Simulation summary

compound	system	theory	remark	Et − EV (0/-1, m-HfO2) [eV]
interstitial O near the monoclinic HfO2(001)/amorphous SiO2 interface	within amorphous SiO2, 0.1 Å off interface 2, attached to 2 Si in charge state q = 0, to 2 Si in charge state q = -2	DFT-r2SCAN	one site in one model; a metastable level in HSE06; the defect moves or rebonds away from this site; its depth differs with its charge; the same calculation in HSE06 missed its lab check	1.36